Compound	Space group	Method	Remark	Result
Ag2BiO6P	R3, no. 146	PW91	doubtful	electronic DOS in a window of about ±0.2 eV centered on the Fermi energy 0.179 states/eV per atom
C2GaMn6Zn	P4/mmm, no. 123	WC	-	electronic DOS in a window of about ±0.2 eV centered on the Fermi energy 0.834 states/eV per atom; spin polarisation of the electronic states near the Fermi level -42.28 %; largest on-site spin moment 2.084 μB